Calculated properties

HSE06 (partly with r2SCAN force constants) + T-matrix and Boltzmann transport predicts that the point defect Ba_Si in 4H-silicon carbide (P6₃mc) (4H polytype, quasicubic silicon site, -2 charge state, defect density 1 × 10²⁰ cm⁻³, without phonon-electron scattering, orientational average) (remark: the same calculation in r2SCAN missed its lab check on dopants that give free carriers; the defect's scattering is probably a little low; from a small supercell, whose images affect the defect strongly) has a lattice thermal conductivity κL at 300 K for a boundary mean free path of 20 nm of 24.0 W/(m·K), a lattice thermal conductivity κL at 300 K for a boundary mean free path of 100 nm of 48.8 W/(m·K) and a lattice thermal conductivity κL at 300 K for a boundary mean free path of 1000 nm of 74.0 W/(m·K).